According to r2SCAN+rVV10, KNaPdCl6 [P312] has a magnitude of C_Q(Na) of 1.37 MHz, a highest nuclear quadrupole resonance frequency of sodium of 0.684 MHz, a chlorine electric field gradient (V_zz) of 28.1 ×10²¹ V/m², a η of the EFG at Cl of 0.12, a magnitude of C_Q(Cl) of 55.4 MHz and a highest nuclear quadrupole resonance frequency of chlorine of 27.8 MHz. According to r2SCAN+U+rVV10, Mn2KCsCl6 [C2/c, monoclinic] has a magnitude of C_Q(K) of 1.05 MHz, a highest nuclear quadrupole resonance frequency of potassium of 0.527 MHz, a manganese electric field gradient (V_zz) of 3.83 ×10²¹ V/m², a η of the EFG at Mn of 0.84, a magnitude of C_Q(Mn) of 30.6 MHz and a highest nuclear quadrupole resonance frequency of manganese of 8.30 MHz. At the r²SCAN level, ZnCu2SbS4 [I-42m, tetragonal] shows a magnitude of C_Q(Zn) of 2.87 MHz, a highest nuclear quadrupole resonance frequency of zinc of 0.861 MHz, an antimony electric field gradient (V_zz) of 3.21 ×10²¹ V/m², a η of the EFG at Sb of 0.00, a magnitude of C_Q(Sb) of 42.1 MHz and a highest nuclear quadrupole resonance frequency of antimony of 12.6 MHz. At the r2SCAN+U level, ZnMnTi2O6 [R3] shows a magnitude of C_Q(Mn) of 12.3 MHz and a highest nuclear quadrupole resonance frequency of manganese of 3.68 MHz. According to r²SCAN, MnCoZn [I4mm] has a magnitude of C_Q(Co) of 12.7 MHz, a highest nuclear quadrupole resonance frequency of cobalt of 2.73 MHz, a zinc electric field gradient (V_zz) of -1.98 ×10²¹ V/m², a η of the EFG at Zn of 0.00, a magnitude of C_Q(Zn) of 5.84 MHz and a highest nuclear quadrupole resonance frequency of zinc of 1.75 MHz. According to r²SCAN, Sr3MgIn2 [Cmmm] has a magnitude of C_Q(In) of 55.5 MHz and a highest nuclear quadrupole resonance frequency of indium of 9.09 MHz. At the r²SCAN level, In3Pt2Ti3 [P-62m, hexagonal] shows a magnitude of C_Q(In) of 170 MHz and a highest nuclear quadrupole resonance frequency of indium of 28.3 MHz. According to r²SCAN, ZnCuPd2 [P4/mmm, tetragonal] has a magnitude of C_Q(Cu) of 3.54 MHz, a highest nuclear quadrupole resonance frequency of copper of 1.77 MHz, a zinc electric field gradient (V_zz) of -0.48 ×10²¹ V/m², a η of the EFG at Zn of 0.00, a magnitude of C_Q(Zn) of 1.42 MHz and a highest nuclear quadrupole resonance frequency of zinc of 0.426 MHz. At the r²SCAN level, Al2AuCuSe4 [I-42m, tetragonal] shows a magnitude of C_Q(Al) of 2.92 MHz, a highest nuclear quadrupole resonance frequency of aluminum of 0.875 MHz, a selenium electric field gradient (V_zz) of -11.9 ×10²¹ V/m² and a η of the EFG at Se of 0.67. According to r2SCAN+rVV10, TaZr3Te8 [R-3m, rhombohedral] has a magnitude of C_Q(Ta) of 1168 MHz and a highest nuclear quadrupole resonance frequency of tantalum of 250 MHz. At the r²SCAN level, RuCa2Li3O6 [C2/m, monoclinic] shows a magnitude of C_Q(Ru) of 23.9 MHz and a highest nuclear quadrupole resonance frequency of ruthenium of 6.90 MHz. At the r²SCAN level, La2NiC4 [Ibam] shows a magnitude of C_Q(Ni) of 3.42 MHz and a highest nuclear quadrupole resonance frequency of nickel of 1.81 MHz. At the r²SCAN level, Ga6ZrSc2 [P6/mmm, hexagonal] shows a magnitude of C_Q(Zr) of 21.0 MHz, a highest nuclear quadrupole resonance frequency of zirconium of 6.31 MHz, a gallium electric field gradient (V_zz) of 3.46 ×10²¹ V/m², a η of the EFG at Ga of 0.03, a magnitude of C_Q(Ga) of 14.3 MHz and a highest nuclear quadrupole resonance frequency of gallium of 7.15 MHz. At the r²SCAN level, Ta2V3Mn [R-3m] shows a magnitude of C_Q(V) of 0.993 MHz, a highest nuclear quadrupole resonance frequency of vanadium of 0.212 MHz, a manganese electric field gradient (V_zz) of -1.26 ×10²¹ V/m², a η of the EFG at Mn of 0.00, a magnitude of C_Q(Mn) of 10.1 MHz and a highest nuclear quadrupole resonance frequency of manganese of 3.02 MHz. According to r²SCAN, Pd3NiTi2HfAs4 [Pm, monoclinic] has a magnitude of C_Q(Ni) of 4.11 MHz and a highest nuclear quadrupole resonance frequency of nickel of 2.06 MHz. According to r²SCAN, AlRh4La2Ge3 [P-4m2, tetragonal] has a magnitude of C_Q(Al) of 3.47 MHz and a highest nuclear quadrupole resonance frequency of aluminum of 1.04 MHz. According to r²SCAN, PtSr3KO6 [R-3c, rhombohedral] has a magnitude of C_Q(Sr) of 65.6 MHz, a highest nuclear quadrupole resonance frequency of strontium of 10.9 MHz, an oxygen electric field gradient (V_zz) of 11.9 ×10²¹ V/m², a η of the EFG at O of 0.21, a magnitude of C_Q(O) of 7.38 MHz and a highest nuclear quadrupole resonance frequency of oxygen of 2.20 MHz. At the r2SCAN+U level, PtCoBi2O8 [Cmmm, orthorhombic] shows a magnitude of C_Q(Co) of 105 MHz and a highest nuclear quadrupole resonance frequency of cobalt of 22.0 MHz. According to r²SCAN, RuZrSc [Ima2, orthorhombic] has a magnitude of C_Q(Zr) of 36.1 MHz, a highest nuclear quadrupole resonance frequency of zirconium of 9.67 MHz, a ruthenium electric field gradient (V_zz) of -16.4 ×10²¹ V/m², a η of the EFG at Ru of 0.04, a magnitude of C_Q(Ru) of 182 MHz and a highest nuclear quadrupole resonance frequency of ruthenium of 54.7 MHz. According to r²SCAN, SrPdAs [P63/mmc] has a magnitude of C_Q(As) of 89.2 MHz and a highest nuclear quadrupole resonance frequency of arsenic of 44.6 MHz. At the r2SCAN+U level, TaNpBa2O6 [C2/m, monoclinic] shows a magnitude of C_Q(Ta) of 175 MHz and a highest nuclear quadrupole resonance frequency of tantalum of 36.0 MHz. At the r²SCAN level, Bi4TaO8Cl [P4/mmm] shows a magnitude of C_Q(Cl) of 1.58 MHz and a highest nuclear quadrupole resonance frequency of chlorine of 0.792 MHz. According to r²SCAN, Al2ZnV [I-4m2, tetragonal] has a magnitude of C_Q(Zn) of 7.22 MHz and a highest nuclear quadrupole resonance frequency of zinc of 2.16 MHz. According to r²SCAN, AlIrHf [P-62m, hexagonal] has a magnitude of C_Q(Al) of 3.19 MHz and a highest nuclear quadrupole resonance frequency of aluminum of 0.895 MHz. At the r²SCAN level, ZrBiSbO6 [P-31c, trigonal] shows a magnitude of C_Q(Zr) of 34.5 MHz, a highest nuclear quadrupole resonance frequency of zirconium of 10.4 MHz, an antimony electric field gradient (V_zz) of 3.22 ×10²¹ V/m², a η of the EFG at Sb of 0.00, a magnitude of C_Q(Sb) of 42.3 MHz and a highest nuclear quadrupole resonance frequency of antimony of 12.7 MHz. According to r2SCAN+rVV10, Cs2HfB2O6 [R-3m, rhombohedral] has a magnitude of C_Q(Hf) of 967 MHz, a highest nuclear quadrupole resonance frequency of hafnium of 207 MHz, a boron electric field gradient (V_zz) of 2.65 ×10²¹ V/m², a η of the EFG at B of 0.00, a magnitude of C_Q(B) of 2.60 MHz and a highest nuclear quadrupole resonance frequency of boron of 1.30 MHz. According to r2SCAN+rVV10, AgK2AsBr6 [R-3, rhombohedral] has a magnitude of C_Q(Br) of 256 MHz and a highest nuclear quadrupole resonance frequency of bromine of 128 MHz. At the r2SCAN+rVV10 level, Bi6PtBa2 [P-3m1, trigonal] shows a magnitude of C_Q(Bi) of 356 MHz and a highest nuclear quadrupole resonance frequency of bismuth of 55.6 MHz. According to r²SCAN, AlNi4La [P-6m2, hexagonal] has a magnitude of C_Q(Al) of 11.0 MHz and a highest nuclear quadrupole resonance frequency of aluminum of 3.31 MHz. According to r2SCAN+rVV10, CsKGa2Br8 [R-3] has a magnitude of C_Q(K) of 0.152 MHz, a highest nuclear quadrupole resonance frequency of potassium of 0.076 MHz, a gallium electric field gradient (V_zz) of -0.72 ×10²¹ V/m², a η of the EFG at Ga of 0.00, a magnitude of C_Q(Ga) of 2.97 MHz and a highest nuclear quadrupole resonance frequency of gallium of 1.49 MHz. According to r2SCAN+rVV10, Ba6S2I3Br [C2/m, monoclinic] has a magnitude of C_Q(Br) of 3.47 MHz and a highest nuclear quadrupole resonance frequency of bromine of 1.84 MHz. According to r2SCAN+rVV10, PuCoCsSe3 [Cmcm, orthorhombic] has a magnitude of C_Q(Co) of 15.5 MHz and a highest nuclear quadrupole resonance frequency of cobalt of 3.10 MHz.